Computed values

Crystal; Space group; System; Method; Result
GdCBr; C2/m; -; r²SCAN+rVV10; "energy of exfoliation 14.5 meV/Å²; exfoliation energy per atom 33 meV atom⁻¹; N(EF) of the monolayer 0.29 per eV per atom; monolayer band overlap 0.38 eV; monolayer WF 4.63 eV"
iron monoaluminide; P4/mmm, tetragonal; (110) face, top layer FeAl, then FeAl; r2SCAN; m_loc of the uppermost Fe sites 2.62 Bohr magnetons